HfZrO<sub>4</sub> (space group I-4m2) by MACE-MPA-0 (machine-learned potential) -> K<sub>0</sub> 160 GPa
Cd<sub>3</sub>Zn<sub>3</sub>S<sub>5</sub>Se (space group Cm) by PET-OMAD-S (machine-learned potential) -> K<sub>0</sub> 64 GPa
Sc<sub>2</sub>Y<sub>2</sub>AlN<sub>5</sub> (space group R3m) by MACE-MPA-0 (machine-learned potential) -> K<sub>0</sub> 185 GPa
Fe5Pt3Ni4 (space group Pm) by EAM (force field) -> K<sub>0</sub> 181 GPa